| compound | space group | case | functional | remark | local magnetic moment on the Rh atom in charge state -2, within its PAW sphere [Bohr magnetons] |
|---|---|---|---|---|---|
| InAl3As4 | P-43m | Rh on In's site, an ordered alloy | DFT (r2SCAN) | the spin is unsure | 1.09 |